β-Ga2O3 (C2/m) with P on 1.67% of the Ga sites (6.3×10²⁰ cm⁻³), periodic array of neutral dopants, site beside 4 O, at the undoped r2SCAN lattice, site symmetry m, no spin-orbit coupling
functional: LAK on r²SCAN geometries
remark: the same calculation in HSE06 missed its lab check
optical effective mass along a of the undoped host in the rigid-band approximation at the same electron concentration: 0.468 m₀
optical (conductivity) effective mass of electrons in the b direction (undoped host, RBA, same carrier density): 0.453 m₀
rigid-band optical effective mass of the undoped host along c* at the same electron density: 0.449 m₀